| Crystal | System | Method | Remark | Hf 4f7/2 BE (vs. E$_{vac}$ of the adsorbate-free surface, one-point calibration to experiment) [eV] |
|---|---|---|---|---|
| clean m-HfO$_2$(001) | surface Hf atom (bonded to 6 O, and to Cl of the adsorbate; 1.0 Å below the adsorbate-free surface's top heavy atom) beside reacted TaCl5 (split into Cl4Ta (on Hf and O) and Cl (on Hf)), surface concentration Γ = 0.95 nm⁻² | r2SCAN ΔSCF on r2SCAN+rVV10 geometries | its lab check passed, but had no case like this; the surface is metastable, as it has a lower form; its calibration, in a metal, may not carry over; other products may be lower; less sure for a transition metal in a compound | 22.45 |